When the Co Σ11(113) grain boundary with Si substituted at the tight site is calculated with r2SCAN (VASP, cutoff ev: 450, mesh ang: 32), the GB segregation energy E_seg per defect is 0.19 eV.

We ran r2SCAN (our DFT code, on a learned potential's structure, mesh ang: 32) on the (110) twist boundary (Σ = 3) of molybdenum with S occupying the spacious Mo site and found that its GB segregation energy E_seg per defect is -0.98 eV and its grain-boundary energy γ_GB is -0.0400 J/m².

We ran r2SCAN (VASP, on a learned potential's structure, cutoff ev: 450, mesh ang: 32) on a Σ9(221) grain boundary in Cu with substitutional S at the loose site (2-fold supercell) and found that its GB segregation energy E_seg per defect is -0.61 eV and its grain-boundary energy γ_GB is 0.6 J/m².

We ran LDA (VASP, on a learned potential's structure, mesh ang: 32) on the Ru (10-15) grain boundary with substitutional S at the loose site and found that its GB segregation energy E_seg per defect is -1.27 eV and its grain-boundary energy γ_GB is 1.46 J/m².

We ran LDA (VASP, on a learned potential's structure) on a Σ11(113) CSL boundary in Ir with N occupying interstice 1 in a 2-fold enlarged cell and found that its GB segregation energy E_seg per defect is 0.0800 eV and its grain-boundary energy γ_GB is 0.69 J/m².

We ran r²SCAN on a Σ27(115) grain boundary in Rh with substitutional S at the loose site and found that its GB segregation energy E_seg per defect is -0.82 eV, its grain-boundary energy γ_GB is 0.71 J/m² and its grain boundary excess volume is 1.22 Å.

When a Σ9(221) grain boundary in Cu with C in hole 1 and O for its roomy atom is calculated with r2SCAN (VASP, on a learned potential's structure, cutoff ev: 450, mesh ang: 32), the GB segregation energy E_seg per defect is -0.88 eV.

We ran r2SCAN (VASP, on a learned potential's structure, cutoff ev: 450, mesh ang: 32, semicore: True) on the Rh Σ19(331) GB with interstitial O at site 1 and found that its GB segregation energy E_seg per defect is -1.53 eV and its grain-boundary energy γ_GB is -0.28 J/m².